{"compound": "SnSb2S2Te2", "space_group": "R-3m, No. 166", "system": "Ag-for-Sn substitution, 14.3% Ag", "method": "r²SCAN", "cell length a [Å]": 4.144, "c lattice constant [Å]": 37.88, "⟨d⟩ from the doped site to its 6 NNs [Å]": 2.816, "volume change per atom [%]": -1.258}
{"compound": "PbSn3Se3S", "space_group": "P4/mmm, No. 123", "method": "GGA-PBEsol", "remark": "doubtful: the cell and its end members may not have kept one structure", "alloy formation enthalpy from the Pm-3m parent compounds Sn3PbSe4 and Sn3PbS4 [meV per atom]": 8.149}
{"compound": "(100) VMnO4 surface", "space_group": "Cmmm, No. 65", "system": "9.5 Å film", "method": "GGA-PBE", "remark": "doubtful", "max. atomic spin moment ms [μ_B]": 3.054}
{"compound": "ordered In0.6Al0.4P0.4As0.6", "space_group": "Cm, No. 8", "method": "SevenNet-l3i5 (machine-learned potential)", "incompressibility [GPa]": 59}
{"compound": "LuSi2NbO8", "space_group": "I-4m2, No. 119", "method": "r²SCAN", "formation energy [eV/atom]": -3.16}
{"compound": "C1b MnNiSb", "system": "neutral missing Ni atom, 24-atom cell, from the pure elements", "method": "GGA-PBE", "defect formation energy [eV]": 1.15}
{"compound": "(11-20) ZrHf2CN surface", "space_group": "R3m, No. 160", "system": "6.5 Å film", "method": "GGA-PBEsol", "surface energy γ [J/m²]": 2.79}
{"compound": "alpha-cristobalite SiO2", "space_group": "P41212", "system": "(001) surface, 8.8 Å film", "measured": "bulk SiO2 (phase not stated): band gap 9.0 eV (indirect)", "method": "HSE06@PBE", "calculated bandgap [eV]": 5.41}
{"compound": "CuPt-ordered InGaP2", "space_group": "R3m", "system": "(11-20) surface, 6.0 Å film", "method": "PBEsol+D3(BJ)", "E_vac − E_VBM [eV]": 5.33}
{"compound": "InAlO3", "space_group": "Cc", "system": "(010) surface, 6.1 Å film", "method": "GGA-PBE", "average nearest-neighbor distance [Å]": 1.797, "film thickness t from the outermost nuclear positions [Å]": 5.323, "closest atom–atom distance [Å]": 1.705}
{"compound": "ordered PbTe0.5S0.5", "space_group": "P4/mmm, No. 123", "method": "GGA-PBEsol", "remark": "doubtful", "Hill shear modulus [GPa]": 28.27, "Young's modulus E in the Hill approximation [GPa]": 71.63, "polycrystalline Poisson's ratio ν (Hill average)": 0.267, "vL (polycrystal) [km s⁻¹]": 3.335, "polycrystalline transverse sound velocity [km s⁻¹]": 1.880, "θD from the mean sound velocity [K]": 200.8}
{"compound": "ordered Ta0.5Nb0.5As0.5P0.5", "space_group": "Imm2, No. 44", "system": "neutral missing P atom, 36-atom cell", "method": "rev-vdW-DF2", "near-Fermi-level density of states (DOS, window half-width ≈ 0.4 eV) [states/eV per atom]": 0.336}